First-principles data

According to DD-PBE0 on HSE06 geometries, Al on Si's site next to Hf on Si's site in alpha-quartz SiO2 (P3221) (charge 0, spin 1/2, about C1 symmetry) (remark: HSE06, which gave the structure, may spread the hole too far) has a total aluminum spin population of -0.01 electrons, a total hafnium spin population of 0.00 electrons, a total oxygen spin population of 1.02 electrons and a total silicon spin population of 0.00 electrons. At the DFT (r2SCAN) level, substitutional Sn on the N site in hexagonal N1 Ta1 (P-6m2) (rich limits from the elemental reference phases or the onset of spontaneous vacancy formation, neglecting secondary compound phases) (remark: not checked against measurements; may not be converged with the cell's size) shows a defect formation energy of dissolved Sn, Ta-rich chemical potentials, bulk Sn reference of 9.86 eV and a defect formation energy of dissolved Sn, N-rich chemical potentials, bulk Sn reference of 12.51 eV. According to HSE06 on r2SCAN geometries, a Zn atom (bonded to 5 O; 3.37 Å from the defect) at an O vacancy (charge +2; the missing O was bonded to 2 In, 1 Ga and 1 Zn; nearest metals In at 2.3 Å, Zn at 2.5 Å, Ga at 2.8 Å, In at 2.8 Å and Ga at 3.0 Å) in amorphous In-Ga-Zn oxide (In:Ga:Zn = 1:1:2) (remark: such values missed their lab check; a learned potential made the glass; the sign means little, as η is near 1) has a C_Q(⁶⁷Zn) of 16.9 MHz. At the r2SCAN ΔSCF on HSE06 geometries level, an O atom (bonded to 2 Si at 1.60 to 1.62 Å with an angle of 116°; 2.6 Å from the defect's centre; 4.1 Å into the amorphous Si2N2O from the other interface) at a Si dangling bond (backed by two N and one O) with added OH (charge 0; 3.9 Å into the amorphous Si2N2O from the interface) in a stack of Si2N2O on Si(001) (remark: atoms' shifts narrowly missed their lab check; one small model of the interface) shows a defect-induced shift in the O 1s binding energy of the same atom of 0.40 eV. According to hybrid DFT (HSE06), a Ga dangling bond (backed by three N) with added SH near the interface of SiO2 on the polar faces of GaN (0.6 Å into the GaN from interface 1, the Ga face, (0001), of GaN against SiO2) (remark: one site in one model; shallow levels aren't counted; a lower structure may be missing; the passivant also bonds to other atoms; a nearby site is lower; a lower state of another sort isn't counted; its depth differs with its charge) has an equilibrium charge state with EF = E_VBM of GaN of 2 e and a q (EF at GaN CBM) of 0.00 e. At the RPBE//r2SCAN+rVV10 level, the ligand transfer F* + AlCl(CH3)2 → CH3* + AlFCl(CH3), which hands CH3 to a top Zn atom (originally bonded to 5 F) on ZnF2(110) (1.65 nm² cell) (remark: not checked against measurements) shows a relative energy of the most stable bound configuration found, referenced to the separated reactants of -1.00 eV and a ΔE_rxn from the most strongly bound state found to the separated products of 1.26 eV. According to LAK on r2SCAN geometries, a Ga atom (bonded to 4 O; to 5 O without the defect; 3.95 Å from the defect) at an O vacancy (charge 0; the missing O was bonded to 2 Ga and 1 Zn; nearest metals Ga at 1.3 Å, Zn at 1.8 Å, Ga at 2.4 Å, Ga at 2.9 Å and Zn at 3.5 Å) in a-Ga-Zn-O (cation ratio Ga:Zn = 5:1) (remark: such values missed their lab check; a learned potential made the glass) has a nuclear quadrupole coupling constant C_Q of ⁷¹Ga of 37.0 MHz. At the HSE06 on r2SCAN+rVV10 geometries level, orthorhombic Pca2_1 ZrO2:Sc (6.25% of cation sites) with compensating vacancies on 1.56% and additional uncompensated vacancies on 3.12% of the O sites (stress-free, Zr30Sc2O61 SQS supercell, one configuration) (remark: not checked against measurements) shows a calculated band gap (counting any defect levels) of 1.95 eV. According to optB88-vdW//rev-vdW-DF2, IrCl(CO)3 adsorbed on Ir(111) precovered with 6.8 Cl per nm² (1.03 nm² cell) (remark: the same calculation in rev-vdW-DF2 missed its lab check on clean surfaces; it may split as it lands) has an E_ads − E_ads(clean surface), positive if weaker of 1.52 eV. According to r2SCAN on HSE06 geometries, the Y–Sc complex (Y_Hf–Sc_Hf) in monoclinic HfO2 (charge -1, spin 1/2, about C1 symmetry, nucleus: O with 3 Hf at 2.04 to 2.18 Å, 2.7 Å from the atom with the most spin) (remark: this charge is never the stable one; the sign means little, as η is near 1) has a ¹⁷O quadrupolar coupling constant CQ of -1.57 MHz. At the optB88-vdW//rev-vdW-DF2 level, the reaction (CH3)3CNH2* → (CH3)3CNH* + H* on Mo(110) precovered with 1.7 C6H6 per nm² (1.75 nm² cell) (remark: the same calculation in rev-vdW-DF2 missed its lab check on clean surfaces' barriers; any barrier to entering the layer is left out) shows an apparent activation barrier, referenced to the gas-phase reactant of -0.46 eV. At the DD-r2SCAN level, the vacancy–W complex (V_Zn–W_In) in monoclinic Ga1 In1 O4 Zn1 (P2/m) (ordered cation arrangement, at the In site with 6 O nearest neighbours, mean distance 2.19 Å, net magnetization 1 μB in charge state +2 and 0 μB in charge state +1) shows an offset ΔQ of the potential energy curve minima for charge states +2 and +1 of 4.60 amu^½ Å and a maximum ionic displacement between the +2 and +1 charge states of 0.33 Å. At the transition-state theory on PBEsol level, Sn/W(211) (single adatom) (remark: the same calculation in r2SCAN+rVV10 missed its lab check on barriers) shows a Γ_hop per path in the second easiest direction at 25 °C of 6.6e-15 s⁻¹, a Γ_hop per path in the second easiest direction at 100 °C of 1.5e-09 s⁻¹, a Γ_hop per path in the second easiest direction at 250 °C of 0.0018 s⁻¹ and a Γ_hop per path in the second easiest direction at 400 °C of 4.3 s⁻¹. According to HISS, O vacancy with 2 added H atoms near the amorphous ZrO2/amorphous SiO2 interface (a-ZrO2 side of interface 1, d = 0.3 Å) (remark: one site in one model; a lower structure may be missing; the passivant doesn't stay bonded at the defect; a nearby site is lower; a lower state of another sort isn't counted; an unsure charge correction; not checked against measurements) has a binding energy against dissociation into 2 free H atoms (positive = bound), at EF = EV of amorphous ZrO2 of 11.27 eV and an energy required to remove 2 H as free atoms, with EF at the mid-gap of amorphous ZrO2 of 5.41 eV. According to r2SCAN+rVV10, BaZrO3 perovskite ((110) film at -2% biaxial strain, space group Imma, pseudocubic axes a ≤ b) (remark: this method missed its lab check; r2SCAN+rVV10 missed a lab check of how strain shifts anatase's soft mode) has a fractional soft-mode contribution to ε_ion along b of 0.17. At the LC-ωPBE-D3(BJ)/SMD//B3LYP-D4 level, the reaction in water in which H2O2, acting with NH3, oxidizes the Ge–Si bond of Ge(OH)3-SiH3 (a molecular model of SiGe) (3 extra explicit H2O, preassociated etchant at 1 mol/L, multistep oxidation) (remark: this method missed its lab check) shows a ΔGRC relative to isolated reactants (T = 25 °C) of 21.6 kJ mol⁻¹, a ΔG‡(TS1) vs. separated reactants (Si–O formation, 25 °C) of 47.1 kJ mol⁻¹, an IM1 Gibbs energy minus the sum of the isolated reactant Gibbs energies (bond unbroken, T = 25 °C) of 51.2 kJ mol⁻¹, a Gibbs free energy of the second intermediate (bond cleaved, nothing in its place) relative to the separated reactants at 25 °C of 5.0 kJ mol⁻¹, a Gibbs energy of the third transition state relative to the separated reactants (Ge-O forms, O-O breaks and 2 H transfers, 25 °C) of 74.6 kJ/mol and a Gibbs free energy of the product complex relative to the separated reactants at 25 °C of -432.1 kJ mol⁻¹. At the r2SCAN+rVV10 level, one Re atom on suspended single-layer 1T-PtS2 with a closest-spaced pair of V_S, one per face (remark: this method missed its lab check; may not be converged; the empty opening is metastable) shows a transition-state energy relative to the isolated atom, for passage through the sheet of -4.46 eV and an ETS for penetration vs. bulk Re of 3.50 eV. At the r2SCAN+rVV10 level, WCl5 on pristine cubic (bixbyite) In2O3(111) (0.56 intact molecules per nm²) (remark: the gap nearly closes, so it's sensitive to the cell and method; at best metastable, as a reacted form is lower in r2SCAN+rVV10) shows a Bader charge on the adsorbate (net, positive for electron loss) of -0.29 e, a VL shift upon adsorption of 0.67 eV and an absolute value of the Hirshfeld magnetic moment on the adsorbate of 0.99 Bohr magnetons. According to r2SCAN ΔSCF, the nearest metal to an H on metal at an O vacancy holding one H (charge +1) in a-Ga-Zn-O (cation ratio Ga:Zn = 1:2) (remark: not checked against measurements; a learned potential made the glass; some sites include a lasting rearrangement of the glass) has a 1σ spread of the Ga 2p core-level binding-energy shift over 16 sites where that atom is Ga of 0.24 eV and a 1σ spread of the Zn 2p core-level binding-energy shift over 5 sites where that atom is Zn of 0.21 eV. At the RPBE//r2SCAN+rVV10 level, the etch step *TiF + *O + HF(g) + H2O(g) → *TiF-F + *O-H + H2O(g) (HF splitting its H-F bond over TiF and O, with H2O as the proton's relay) on fluorinated rutile TiO2(110) (5.2 terminal F/nm², 5.2 bridging F/nm²) (1.15 nm² slab cell) (remark: not checked against measurements; an adsorbed atom ends beneath the surface; other bonds change too; sensitive to the slab's thickness; the surface is metastable, as it has a lower form) shows an energy of reaction at the most favorable site found, from isolated reactants to desorbed products of 0.00 eV. According to HSE06 ΔSCF on r2SCAN geometries, a Ga atom (neighbours O at 1.84, 1.85 and 1.87 Å; H at 1.59 Å; nearest metal Ga at 3.27 Å; 1.59 Å from the defect) at an O vacancy holding one H (charge +1; as H on metal; the missing O was bonded to 2 In and 1 Ga; nearest metals Ga at 1.7 Å, In at 2.4 Å, In at 2.6 Å, In at 3.3 Å and In at 3.6 Å) in amorphous In-Ga-Zn oxide (In:Ga:Zn = 4:1:1) (remark: not checked against measurements; a learned potential made the glass; without the cell's charged background, about 0.2 eV higher per unit of positive charge) has a Ga 2p XPS binding energy shift vs. the mean over Ga atoms in the defect-free film of 0.07 eV. At the PBEsol on r2SCAN geometries level, Ge migration by the interstitial mechanism in ZrSi2 (Cmcm) (axes c < a < b) (remark: not checked against measurements) shows a migration barrier Em (∥ [001]) of 1.30 eV, a migration barrier within the (010) plane of 1.48 eV, an upper bound on the migration barrier for three-dimensional diffusion of 4.14 eV and a solution energy at the highest saddle point, relative to bulk Ge of 4.43 eV. At the HSE06 on r2SCAN+rVV10 geometries level, Pbcn-phase HfO2 with Sr and W substituting 3.12% and 3.12% of the cations, respectively (stress-free, Hf30SrWO64 SQS supercell, one configuration) (remark: not checked against measurements) shows an E − E_Pca2_1 of -16.6 meV per formula unit. At the PBEsol on HSE06 geometries level, the O–Y complex (O_i–Y_Al) in sapphire (Al2O3) (charge +2, spin 1, about C1 symmetry, nucleus: Al with 6 O at 1.80 to 2.04 Å, 3.19 Å from the atom with the most spin) (remark: the isotropic part lacks core polarization) shows an a_iso(²⁷Al) of 8.34 MHz and a ²⁷Al anisotropic hyperfine constant b (A∥ = a + 2b) of 2.26 MHz.